Calculated properties

When Ga2Ti4CO [P-3m1] is calculated with DFT-r2SCAN, the density of electronic states at εF is 0.39 per eV per atom.
When Al10Os2Lu [Cmcm] is calculated with DFT-r2SCAN, the density of electronic states at εF is 0.26 per eV per atom.